Computed values

When the reaction As-As + HF → As-F + H-As of one molecule with one As-As bond in amorphous phase of As<sub>2</sub>Se<sub>3</sub> (at one 2.55 Å bond picked for a low transition state, with the attacked As bonded to 2 Se and 1 As, and the leaving As to 2 Se and 1 As at angles of 101° and 103° to the bond) is calculated with PBE0-D3(BJ) on r2SCAN+rVV10 geometries (remark: a learned potential made the glass), the calculated gap of the cell at Γ (before the molecule comes) is 2.53 eV, the calculated gap of the cell at Γ (with the molecule beside it, before it reacts) is 2.46 eV and the calculated gap of the cell at Γ (in the product) is 2.43 eV.
When the reaction Si-O + H2 → Si-H + H-O of one molecule with one Si-O bond in amorphous SiOₓ with x = 1.5 (modelled as Si44O66) (at one 1.62 Å bond picked as typical, with the attacked Si bonded to 3 O and 1 Si, and the leaving O to 2 Si at an angle of 148° to the bond) is calculated with PBE0-D3(BJ) on r2SCAN+rVV10 geometries (remark: the glass is a bond-switching model), the calculated gap of the cell at Γ (before the molecule comes) is 5.01 eV, the calculated gap of the cell at Γ (with the molecule beside it, before it reacts) is 5.00 eV, the calculated gap of the cell at Γ (at the transition state) is 4.97 eV and the calculated gap of the cell at Γ (in the product) is 4.86 eV.
We ran r2SCAN+rVV10 on the reaction Ta-N + H2 → Ta-H + H-N of one molecule with one Ta-N bond in amorphous phase of Ta<sub>3</sub>N<sub>5</sub> (at one 2.15 Å bond picked as typical, with the attacked Ta bonded to 6 N, and the leaving N to 4 Ta at angles of 77°, 103° and 163° to the bond) (remark: a learned potential made the glass) and found that its calculated gap of the cell at Γ (before the molecule comes) is 1.72 eV and its calculated gap of the cell at Γ (with the molecule beside it, before it reacts) is 1.68 eV.
When the reaction Si-N + HCl → Si-Cl + H-N of one molecule with one Si-N bond in amorphous phase of Si<sub>4</sub>O<sub>5</sub>N<sub>2</sub> (at one 1.62 Å bond picked for a low transition state, with the attacked Si bonded to 4 N, and the leaving N to 2 Si at an angle of 142° to the bond) is calculated with PBE0-D3(BJ) on r2SCAN+rVV10 geometries (remark: a learned potential made the glass; the attacked bond doesn't fully break), the calculated gap of the cell at Γ (at the transition state) is 6.26 eV and the calculated gap of the cell at Γ (in the product) is 6.41 eV.
We ran PBE0-D3(BJ) on r2SCAN+rVV10 geometries on the reaction Si-N + HCl → Si-Cl + H-N of one molecule with one Si-N bond in hydrogenated amorphous silicon carbonitride (SiCN:H) with 21% H (modelled as Si46N32C26H28) (at one 1.71 Å bond picked for a low transition state and as typical, with the attacked Si bonded to 1 H and 3 N, and the leaving N to 1 H and 2 Si at angles of 92° and 131° to the bond) (remark: the glass is a bond-switching model; this glass's gap and easiest reactions may be those of defects) and found that its calculated gap of the cell at Γ (before the molecule comes) is 3.19 eV and its calculated gap of the cell at Γ (with the molecule beside it, before it reacts) is 3.22 eV.
When the reaction Si-N + HCl → Si-Cl + H-N of one molecule with one Si-N bond in silicon-rich hydrogenated amorphous silicon nitride (SiN:H) with 13% H (modelled as Si52N56H16) (at one 1.76 Å bond picked for a low product, with the attacked Si bonded to 1 H, 2 N and 1 Si, and the leaving N to 3 Si at angles of 119° and 125° to the bond) is calculated with PBE0-D3(BJ) on r2SCAN+rVV10 geometries (remark: the glass is a bond-switching model), the calculated gap of the cell at Γ (before the molecule comes) is 4.08 eV, the calculated gap of the cell at Γ (with the molecule beside it, before it reacts) is 4.09 eV and the calculated gap of the cell at Γ (in the product) is 4.18 eV.
When the reaction Ti-O + NH3 → Ti-NH2 + H-O of one molecule with one Ti-O bond in amorphous SrTiO3 (at one 1.78 Å bond picked as typical, with the attacked Ti bonded to 4 O, and the leaving O to 1 Ti and 3 Sr at angles of 99°, 108° and 133° to the bond) is calculated with PBE0-D3(BJ) on r2SCAN+rVV10 geometries (remark: a learned potential made the glass), the calculated gap of the cell at Γ (before the molecule comes) is 5.25 eV and the calculated gap of the cell at Γ (with the molecule beside it, before it reacts) is 5.24 eV.